DFT results

We ran r2SCAN on Ag4CdFe2SnO8 (C2/m) and found that its largest site-resolved magnetic moment is 3.92 μB, its saturation magnetisation μ_0M_s is 0.00 T and its ferromagnetic stabilization energy relative to the lowest competing magnetic order is -48 meV per magnetic atom.